Task: estimate the HSE06 with spin-orbit coupling result for HfSnO4 (Cmmm).
Answer: computed electronic band gap 4.1 eV